{"compound": "Li4Si2H", "space_group": "Cmmm", "method": "isotropic Eliashberg theory in PBEsol", "superconducting temperature by isotropic Eliashberg theory [K]": 0.0}